Simulation summary

- AlN (aluminum nitride) [Fm$\bar{3}$m], Ni incorporated on the Al sublattice: HSE06 hybrid DFT (+1/0) charge transition level above the VBM 0.75 eV, (+1/0) charge transition level below the CBM 5.31 eV, (0/-1) charge transition level above the VBM 0.95 eV, (0/-1) charge transition level below the CBM 5.11 eV, (-1/-2) charge transition level above the VBM 4.39 eV, (-1/-2) charge transition level below the CBM 1.67 eV
- InTeI (100) surface [P2$_{1}$/c], I-terminated, with Te beneath: r2SCAN+rVV10 work of cleavage 13.8 meV/Å², tensile surface stress τ averaged over in-plane directions 0.0 N/m
- monoclinic hafnia, S incorporated on the O sublattice: PBE0 metastable (+4/+3) charge transition level above the VBM 2.42 eV, metastable (+3/+2) charge transition level above the VBM 1.25 eV, metastable (+2/+1) charge transition level above the VBM 2.90 eV, metastable (+1/0) charge transition level above the VBM 1.92 eV
- Sr$_{3}$GeO$_{5}$ [P4/ncc], Ge interstitial, in the growth that favours it most: r2SCAN with HSE06 band edges (remark: further charges may be stable) charge-state -2 formation energy (E$_{F}$ at the VB maximum) 12.51 eV
- SrGeWO$_{6}$ (11$\bar{2}$2) surface [P312], terminated by half a layer of O, with O, half a layer of O and SrGeW beneath, from the bulk band edges: HSE06 hybrid DFT E$_{vac}$ − E$_{CBM}$ 5.14 eV
- orthorhombic yttrium nickelate (121) surface, O-terminated, with 4 O and Y beneath: r2SCAN meta-GGA surface energy 1.76 J/m2
- CoCu$_{2}$YBa$_{2}$O$_{7}$ (011) surface [Pmmm], O-terminated, with CuO beneath and, on the other side, CuO-terminated, with Ba beneath: r2SCAN meta-GGA average surface energy 1.08 J/m2, half the trace of the mean surface stress tensor (tensile positive) 1.6 N/m
- Sr$_{2}$BaF$_{6}$ [I4/mmm], Ba vacancy defect: r2SCAN with HSE06 band edges (remark: further charges may be stable) emission FWHM at room temperature for electron capture in charge state -1 1.02 eV
- GaN (gallium(III) nitride) [P6$_{3}$mc], Al$_\text{i}$ diffusion, wurtzite, +3 charge state: r2SCAN meta-GGA ΔE$_{m}$ for migration in the (0 0 1) plane 1.22 eV, activation barrier for 3D migration (upper bound) 1.51 eV
- CuAlSSe [I$\bar{4}$2d], chemically disordered alloy: r2SCAN meta-GGA mixing energy 8.1 meV atom⁻¹, enthalpic interaction parameter 0.065 eV per shared site, D$_{calc}$ 4.20 g/cc, deviation from Vegard's law, (V − V$_{Vegard}$)/V$_{Vegard}$ -0.1 %
- NbS$_{3}$ (niobium trisulfide) [P2$_{1}$/c], O incorporated on the S sublattice, site 4e at 0.38 0.16 0.59: r2SCAN+rVV10 with HSE06 band edges (+1/0) charge transition level above the VBM 0.45 eV, (+1/0) charge transition level below the CBM 0.65 eV, (0/-1) charge transition level above the VBM 0.93 eV, (0/-1) charge transition level below the CBM 0.17 eV
- CaSnO$_{3}$ (calcium tin oxide) [R$\bar{3}$], Pm incorporated on the Ca sublattice: r2SCAN with HSE06 band edges (remark: further charges may be stable) N$_{unpaired}$ (excluding 4f, q = +1) 0.00, N$_{unpaired}$ (excluding 4f, q = 0) 1
- CuBiCaS$_{3}$ (100) surface [P2$_{1}$/m], Cu-terminated, with S beneath: r2SCAN meta-GGA outward shift δz of outer Cu atoms with respect to mid-slab -0.09 Å
- 1T-ZrS2 [P-3m1], F on S's site: HSE06 hybrid DFT (remark: further charges may be stable) (+1/0) charge transition level above the VBM 1.66 eV, (+1/0) charge transition level below the CBM 0.02 eV
- Li$_{2}$Ti$_{6}$O$_{13}$ (lithium hexatitanate) [C2/m], F incorporated on the O sublattice, site 4i at 0.16 0 0.9, in the growth that favours it most: r2SCAN with HSE06 band edges (remark: further charges may be stable) midgap formation energy -0.89 eV
- Hf0.486Zr0.514S2 [P-3m1], random alloy: HSE06 hybrid DFT energy of the lowest conduction band at M above the valence-band top 1.87 eV, E$_{c}$(k ≈ (0, 0.29, 0.26)) − E$_{VBM}$ 2.08 eV
- ZnTiB$_{2}$O$_{6}$ [P2$_{1}$/c], Be incorporated on the B sublattice: r2SCAN with HSE06 band edges number of unpaired electrons per defect of charge +1 0.00, number of unpaired electrons per defect of charge 0 1, number of unpaired electrons per defect of charge -1 0.00
- BiYCaSrO$_{6}$ (001) surface [P$\bar{1}$], SrCaO$_{2}$-terminated, with O beneath, from the bulk band edges: r2SCAN meta-GGA E$_{vac}$ − E$_{CBM}$ 2.26 eV
- cubic scandia [Ia$\bar{3}$], Sc vacancy (Vac$_\text{Sc}$) diffusion, ion charge: 3, path: the easiest: HSE06 on a learned potential's paths migration energy barrier 2.34 eV
- AlInTe$_{3}$ [Cc], F incorporated on the Te sublattice, site 4a at 0.39 0.43 0.65: HSE06 hybrid DFT (remark: further charges may be stable) (+1/-1) charge transition level above the VBM 0.67 eV, (+1/-1) charge transition level below the CBM 0.93 eV
- BeHg$_{4}$Se$_{5}$ [I$\bar{4}$], Al incorporated on the Be sublattice: HSE06 hybrid DFT (+1/0) charge transition level above the VBM 0.62 eV, (+1/0) charge transition level below the CBM 0.00 eV
- (1 0 1) V₂CaBaO₇ surface [Pnma], terminated by 2 O over Ca: r2SCAN meta-GGA surface energy 0.56 J/m2
- pre-perovskite PTO [I4/m], F incorporated on the O sublattice, site 8h at 0.26 0.55 0, in the growth that favours it most: r2SCAN with HSE06 band edges (remark: further charges may be stable) charge-state +1 formation energy (E$_{F}$ at the VB maximum) -2.19 eV, charge-state 0 formation energy (E$_{F}$ at the VB maximum) 0.74 eV
- zinc-blende Si$_{0.5}$Ge$_{0.5}$ [F$\bar{4}$3m], C-vacancy pair (C$_\text{Si}$–Vac$_\text{Ge}$), an ordered alloy: HSE06 hybrid DFT (remark: C_Si–v_Ge(-2) can rearrange into a lower defect) spin magnetic moment in the -2 charge state 0 Bohr magnetons
- Ga$_{2}$Mg$_{2}$SeS$_{4}$ [P$\bar{3}$m1], Al incorporated on the Mg sublattice, in the growth that favours it most: r2SCAN+rVV10 with HSE06 band edges midgap formation energy -0.10 eV
- Sc3Ti5N8 [R-3m], (10-11) surface, ending in half a plane of Sc2Ti2 over 4 N: r2SCAN meta-GGA average surface energy 3.22 J/m2, half the trace of the mean surface stress tensor (tensile positive) 0.0 N/m
- stibioclaudetite (SbAsO$_{3}$), F incorporated on the O sublattice, site 4e at 0.02 0.59 0.67: HSE06 hybrid DFT (+1/-1) charge transition level above the VBM 2.89 eV, (+1/-1) charge transition level below the CBM 1.61 eV
- Ca$_{2}$B$_{6}$O$_{11}$ (dicalcium hexaborate) [P2$_{1}$/c], (001) facet, terminated by BO (out of BO$_{2}$), with B, O (out of BO$_{2}$), O, BO, BO, CaO$_{2}$, 2 O, BO, Ca, BO, BO, Ca, BO, 2 O, CaO$_{2}$, BO, BO, O and BO$_{2}$ beneath, from the bulk band edges: r2SCAN meta-GGA ionization energy 7.78 eV
- GaCo$_{3}$ (110) surface [Fm$\bar{3}$m], GaCo3-terminated, with GaCo3 beneath: r2SCAN meta-GGA E$_{vac}$ − E$_{F}$ 4.90 eV
- ZrV2Ga4 [I4/mmm], (100) surface, ending in 2 Ga over ZrV2: r2SCAN meta-GGA magnetization integrated within the sphere around each topmost V atom 1.65 Bohr magnetons
- Rb$_{2}$BeF$_{4}$ (rubidium tetrafluoroberyllate) [Pnma], (010) facet, F-terminated, with Rb$_{2}$BeF$_{2}$ beneath: r2SCAN meta-GGA surface energy 0.33 J/m2
- β-vanadium(V) oxide, O–V antisite pair, charge: 0: r2SCAN+rVV10 (remark: ends as another defect, in which an exchanged atom lies far from the site that it was given) formation energy of a close antisite pair 5.25 eV